DFT results

1. cleavage of one I atom from adsorbed SiClI2 to form SiClI* and I* on the Sc/Si termination of ScSi(010) (axes chosen so that c < a < b): harmonic transition-state theory on rev-vdW-DF2 (remark: this method missed its lab check on barriers; further bonds break past the saddle) log10 k_fwd (s⁻¹) at 200 °C 12.0, log10 k_fwd (s⁻¹) at 300 °C 12.0, log10 k_fwd (s⁻¹) at 400 °C 12.1, log10 of the site-normalized backward rate constant in s⁻¹ at unit coverages, 300 °C 3.3
2. the reaction Pt(CH3)3(Cp)* → Pt(CH3)3* + (Cp)* on Si-terminated PtSi(011) (axes b < a < c) precovered with 5.7 I per nm², 1.58 nm² cell: harmonic transition-state theory on rev-vdW-DF2 (remark: this method missed its lab check on clean surfaces' barriers; the surface itself rearranges; the layer rearranges into a higher form than its reference, and a lower one may exist; may be too fast, as any rise to the separated fragments isn't counted) log10 k_fwd (s⁻¹) at 200 °C 0.1, log10 k_fwd (s⁻¹) at 300 °C 2.1, log10 k_fwd (s⁻¹) at 400 °C 3.5, base-10 logarithm of the reaction probability per incident gas molecule at 300 °C, if not blocked by the layer -12.6
3. reaction Co(iPr-amd)2* → Co(iPr-amd)* + iPr-amd* on Si-terminated CoSi2(111) precovered with 5.4 Cl per nm², 1.49 nm² cell, iPr-amd: N,N'-diisopropylacetamidinate: harmonic transition-state theory on r²SCAN+rVV10//rev-vdW-DF2 (remark: the same calculation in rev-vdW-DF2 missed its lab check on clean surfaces' barriers; includes a transfer of charge that depends on the cell, and is probably overstated; a lower path may have been missed; may be too fast, as any rise to the separated fragments isn't counted; may be bound too weakly, as this method favours another spin) log10 k_fwd (s⁻¹) at 200 °C -14.5, log10 k_fwd (s⁻¹) at 300 °C -10.1, log10 k_fwd (s⁻¹) at 400 °C -6.9
4. reaction Hf(NH3)Cp2* → HfCp2* + NH3* on Hf/N-terminated HfN(100): harmonic transition-state theory on rev-vdW-DF2 (remark: this method missed its lab check on barriers; the saddle has no imaginary mode on a rigid slab) log10 k_fwd (s⁻¹) at 200 °C 10.6, log10 k_fwd (s⁻¹) at 300 °C 11.0, log10 k_fwd (s⁻¹) at 400 °C 11.3, log10 of the site-normalized backward rate constant in s⁻¹ at unit coverages, 300 °C 6.6
5. dissociation of adsorbed CH3OH to adsorbed CH3O and H on Rh(111) with 1.3 preadsorbed acetylacetonate ligands per nm², 1.57 nm² cell, acac: acetylacetonate: harmonic transition-state theory on r²SCAN+rVV10//rev-vdW-DF2 (remark: the same calculation in rev-vdW-DF2 missed its lab check on clean surfaces' barriers; the slab's lower magnetic state isn't used) log10 k_fwd (s⁻¹) at 200 °C 4.9, log10 k_fwd (s⁻¹) at 300 °C 6.3, log10 k_fwd (s⁻¹) at 400 °C 7.4, log10 of the site-normalized backward rate constant in s⁻¹ at unit coverages, 300 °C 4.6
6. cyclo[CCHCH(O)CHCH]* + * → cyclo[CCHCHCHCH]* + O* over Pt(111): harmonic transition-state theory on optB88-vdW//rev-vdW-DF2 (remark: the same calculation in rev-vdW-DF2 missed its lab check on barriers) log10 k_fwd (s⁻¹) at 200 °C 4.5, log10 k_fwd (s⁻¹) at 300 °C 6.1, log10 k_fwd (s⁻¹) at 400 °C 7.3, log10 of the site-normalized backward rate constant in s⁻¹ at unit coverages, 300 °C 4.9
7. conversion of adsorbed CHCHO and adsorbed oxygen into adsorbed CHCO and adsorbed OH on Ir(100): harmonic transition-state theory on r²SCAN+rVV10//rev-vdW-DF2 (remark: the same calculation in rev-vdW-DF2 missed its lab check on barriers; a much lower path may exist) log10(k_f/s⁻¹) at 200 °C, per site at unit coverages -2.7, log10(k_f/s⁻¹) at 300 °C, per site at unit coverages 0.3, log10(k_f/s⁻¹) at 400 °C, per site at unit coverages 2.4, log10 of the site-normalized backward rate constant in s⁻¹ at unit coverages, 300 °C -2.2
8. the reaction Al(CH3)2Cl* → Al(CH3)Cl* + CH3* on Al-terminated γ-TiAl(110) precovered with 17.5 F per nm², 1.37 nm² cell: harmonic transition-state theory on r²SCAN+rVV10//rev-vdW-DF2 (remark: the same calculation in rev-vdW-DF2 missed its lab check on clean surfaces' barriers; the surface itself rearranges; the layer has a lower arrangement that the search missed; the barrier may be too high, as the path starts above the reactants' lowest state; the search may have missed a lower arrangement of the layer; may include a further rebuilding of the surface; DFT didn't follow the whole path; the slab's lower magnetic state isn't used; may be too fast, as any rise to the separated fragments isn't counted) log10 k_fwd (s⁻¹) at 200 °C 0.5, log10 k_fwd (s⁻¹) at 300 °C 2.7, log10 k_fwd (s⁻¹) at 400 °C 4.2